Computed values

tetragonal PTO, Pd at an interstitial site (Pdᵢ) | DFT-r2SCAN (remark: the spin is unsure; a lower state may be missing) | unpaired electrons (charge +2) 0.0 | unpaired electrons (charge +1) 1 | unpaired electrons (charge 0) 0.0 | local moment on the Pd atom (charge +1, in its PAW sphere) 0.62 μB
BiSbTe3 (space group P2/m), interstitial Mn, an ordered alloy | r2SCAN+rVV10 (remark: a lower state may be missing) | unpaired electrons (charge +2) 5 | local moment on the Mn atom (charge +2, in its PAW sphere) 4.29 μB
zinc-blende CdTe (space group F-43m), Cr on Cd's site | r2SCAN+rVV10 | unpaired electrons (charge +1) 3 | unpaired electrons (charge 0) 4 | unpaired electrons (charge -1) 5 | local moment on the Cr atom (charge +1, in its PAW sphere) 3.19 μB | local moment on the Cr atom (charge 0, in its PAW sphere) 3.45 μB | local moment on the Cr atom (charge -1, in its PAW sphere) 3.72 μB
ordered Mg₀.₁₂₅Zn₀.₈₇₅Se (space group F4̄3m, cubic), potassium on the zinc site, ordered alloy, Wyckoff position 4b, coordinated by 4 Se at an average distance of 2.47 Å | DFT-r2SCAN | unpaired electrons (charge 0) 1 | unpaired electrons (charge -1) 0.0
rhombohedral BTO, Bi replacing Ba (BiBa) | DFT-r2SCAN | unpaired electrons (charge +1) 0.0 | unpaired electrons (charge 0) 1
cubic GaAl₃P₄ (space group No. 215), Pd at an interstitial site (Pdᵢ), an ordered alloy | DFT-r2SCAN (remark: the spin is unsure; a lower state may be missing) | unpaired electrons (charge +1) 1 | unpaired electrons (charge 0) 0.0 | local moment on the Pd atom (charge +1, in its PAW sphere) 0.37 μB
ordered inverse spinel zinc orthostannate (space group No. 91), Ni replacing Sn (NiSn) | DFT-r2SCAN | unpaired electrons (charge 0) 0.0 | unpaired electrons (charge -1) 1 | unpaired electrons (charge -2) 2 | local moment on the Ni atom (charge -1, in its PAW sphere) 0.91 μB | local moment on the Ni atom (charge -2, in its PAW sphere) 1.66 μB
tetragonal InAlP₂ (space group No. 115), Cu replacing In (CuIn) | DFT-r2SCAN (remark: the spin is unsure) | unpaired electrons (charge 0) 2 | unpaired electrons (charge -1) 1 | unpaired electrons (charge -2) 0.0 | local moment on the Cu atom (charge 0, in its PAW sphere) 0.38 μB
rhombohedral yttrium oxyfluoride, Pd at an interstitial site (Pdᵢ) | DFT-r2SCAN (remark: the spin is unsure; a lower state may be missing) | unpaired electrons (charge +4) 0.0 | unpaired electrons (charge +3) 1 | unpaired electrons (charge +1) 1 | unpaired electrons (charge 0) 0.0 | unpaired electrons (charge -2) 0.0 | local moment on the Pd atom (charge +3, in its PAW sphere) 0.49 μB